We ran r2SCAN on HSE06 geometries on a Be_Ga-Al_Ga pair in wurtzite GaN (charge 0, spin 1/2, about Cs symmetry, nucleus: Ga with 4 N at 1.94 to 1.95 Å, 4.36 Å from the atom with the most spin, mean of 2 alike) and found that its e²qQ/h for ⁶⁹Ga is 2.18 MHz and its ∫(ρ↑ − ρ↓) dV over the atom's Voronoi cell is 0.001 electrons.